Simulation summary

1. Ga3AlN4 (space group Cm): HSE06@PBE calculated band gap 3.76 eV [measured: Al0.25Ga0.75N (alloy): optical gap = 4.2 eV (film, nanostructure, 10 K, approximate absorption edge, waveguide layer in GaN quantum dot heterostructure, photoluminescence excitation)]